{"formula": "AsO6SbU", "sg": "Cm", "xc": "HISS", "calculated minimum direct band gap [eV]": 3.599}
{"formula": "Cr4AuGeC2", "sg": "P-6m2", "case": "Mo substituting for Cr (site 2 of 2), 1 in 16", "xc": "PET-OMat-S (machine-learned potential)", "ΔE_sub [eV]": 0.08}
{"formula": "HfMo2O8", "case": "ultrathin sheet", "xc": "TASK", "E_vac − E_CBM [eV]": 5.01}
{"formula": "AsIn3P2", "sg": "P63mc", "case": "v_P (q = 0) (site 1 of 2), simulation box of 36 atoms", "xc": "r2SCAN", "mean outward relaxation of the nearest neighbours around the defect [angstrom]": -0.254, "greatest distance moved by any host atom [angstrom]": 0.355}
{"formula": "CoLa3Sn", "sg": "Pm-3m", "xc": "r2SCAN", "density of states within about 0.4 eV of the Fermi energy [states/eV per atom]": 0.622}
{"formula": "PtTa", "sg": "Pmma", "case": "(110) slab, 9.5 Å thick film", "xc": "MS0", "work function [eV]": 4.49}
{"formula": "Ni3Si3Y", "sg": "I4/mmm", "case": "Cu_Ni (5-fold site), 1-in-12 replacement", "xc": "r2SCAN+rVV10", "density of states within about 0.4 eV of the Fermi energy [states/eV per atom]": 0.348}
{"formula": "MgN2Zr", "sg": "Pnma", "xc": "r2SCAN+rVV10", "calculated max. energy gap near E_F [eV]": 1.758, "calculated energy gap between occupied and unoccupied states [eV]": 1.758}